Computed values

Q: What does DFT (PBE) give for Co2Fe2VMnSi2 (space group P-4m2)?
A: The D_calc is 7.298 g/cc, the average distance from each atom to its closest neighbor is 2.423 Å, the V–neighbour distance averaged over the 8 closest atoms is 2.428 Å and the Mn–neighbour distance averaged over the 8 closest atoms is 2.446 Å.

Q: What does DFT (PBEsol) give for Ge5C3 (space group P-43m)?
A: The D_calc is 5.750 g/cc, the average distance from each atom to its closest neighbor is 2.085 Å, the unit-cell edge length a is 4.867 Å, the C–neighbour distance averaged over the 4 closest atoms is 2.058 Å and the Ge–neighbour distance averaged over the 4 closest atoms is 2.144 Å.

Q: What does DFT (PBEsol) give for Sr3CdF8 (space group Pm-3m)?
A: The D_calc is 4.791 g/cc, the average distance from each atom to its closest neighbor is 2.415 Å, the unit-cell edge length a is 5.675 Å, the Cd–neighbour distance averaged over the 8 closest atoms is 2.393 Å and the Sr–neighbour distance averaged over the 8 closest atoms is 2.479 Å.

Task: estimate the r2SCAN meta-GGA result for VTaFe2O8 (space group Amm2).
Answer: D_calc 5.258 g/cc, average distance from each atom to its closest neighbor 1.805 Å, unit-cell edge length a 6.152 Å, cell length b 5.750 Å, c-axis length 8.420 Å and V–neighbour distance averaged over the 4 closest atoms 1.733 Å

Task: estimate the DFT (PBEsol) result for Ca4Bi2S (space group Fmmm).
Answer: D_calc 4.672 g/cc, average distance from each atom to its closest neighbor 2.814 Å and S–neighbour distance averaged over the 4 closest atoms 2.567 Å

Task: estimate the DFT-LDA result for Fe8WMo2Ti (space group P3m1).
Answer: D_calc 10.56 g/cc, average distance from each atom to its closest neighbor 2.389 Å, unit-cell edge length a 4.602 Å, c-axis length 7.458 Å, Mo–neighbour distance averaged over the 16 closest atoms 2.719 Å and W–neighbour distance averaged over the 16 closest atoms 2.716 Å

Task: estimate the DFT (PBE) result for Ba6SiGeO10 (space group I-42m).
Answer: D_calc 5.693 g/cc, average distance from each atom to its closest neighbor 2.160 Å, unit-cell edge length a 7.401 Å, c-axis length 11.55 Å, Ge–neighbour distance averaged over the 4 closest atoms 1.778 Å and Si–neighbour distance averaged over the 4 closest atoms 1.662 Å

Q: What does DFT (PBE) give for B4P3N (space group P-43m)?
A: The D_calc is 3.053 g/cc, the average distance from each atom to its closest neighbor is 1.796 Å, the unit-cell edge length a is 4.339 Å, the N–neighbour distance averaged over the 4 closest atoms is 1.708 Å and the P–neighbour distance averaged over the 4 closest atoms is 1.942 Å.

Q: What does DFT (PBE) give for GeSn2SiO8 (space group P3)?
A: The D_calc is 3.145 g/cc, the average distance from each atom to its closest neighbor is 1.733 Å, the unit-cell edge length a is 5.433 Å, the c-axis length is 9.628 Å, the Si–neighbour distance averaged over the 4 closest atoms is 1.636 Å and the Sn–neighbour distance averaged over the 4 closest atoms is 1.950 Å.

Task: estimate the r2SCAN meta-GGA result for yttrium oxide (space group Pbcn).
Answer: D_calc 5.320 g/cc, average distance from each atom to its closest neighbor 2.235 Å, unit-cell edge length a 8.323 Å, cell length b 5.763 Å, c-axis length 5.878 Å and Y–neighbour distance averaged over the 6 closest atoms 2.296 Å
When Y2O3 (cubic, Ia-3) is measured, the density is 5.03 g/cm³ (theoretical density).

Task: estimate the DFT (PBEsol) result for ordered Hf0.25Zr0.75O2 (space group P1).
Answer: D_calc 6.949 g/cc, average distance from each atom to its closest neighbor 2.080 Å, unit-cell edge length a 5.117 Å, cell length b 5.201 Å, c-axis length 5.283 Å and Hf–neighbour distance averaged over the 7 closest atoms 2.134 Å

Q: What does r2SCAN meta-GGA give for Sn2CdZnAs2P2 (space group P1)?
A: The D_calc is 5.133 g/cc, the average distance from each atom to its closest neighbor is 2.470 Å, the unit-cell edge length a is 5.886 Å, the cell length b is 5.889 Å, the c-axis length is 7.170 Å and the Zn–neighbour distance averaged over the 4 closest atoms is 2.438 Å.

Q: What does DFT (PBE) give for Cs2AgBi (space group Cmcm)?
A: The D_calc is 5.242 g/cc, the average distance from each atom to its closest neighbor is 3.388 Å, the unit-cell edge length a is 11.94 Å, the cell length b is 8.647 Å, the c-axis length is 7.152 Å and the Cs–neighbour distance averaged over the 15 closest atoms is 4.322 Å.

Q: What does r2SCAN meta-GGA give for In2AlGa5As8 (space group Cm)?
A: The D_calc is 5.175 g/cc, the average distance from each atom to its closest neighbor is 2.475 Å, the unit-cell edge length a is 14.17 Å, the cell length b is 8.165 Å, the c-axis length is 8.179 Å and the conventional-cell β is 125.2 deg.

Task: estimate the DFT (PBE) result for SnPbTe2 (space group P4/mmm).
Answer: D_calc 7.065 g/cc, average distance from each atom to its closest neighbor 3.244 Å, Sn–neighbour distance averaged over the 6 closest atoms 3.244 Å and Pb–neighbour distance averaged over the 6 closest atoms 3.244 Å

Task: estimate the DFT (PBE) result for InAl2P2As (space group Cm).
Answer: D_calc 3.609 g/cc, average distance from each atom to its closest neighbor 2.436 Å, unit-cell edge length a 21.04 Å, cell length b 4.043 Å, c-axis length 7.014 Å and conventional-cell β 109.4 deg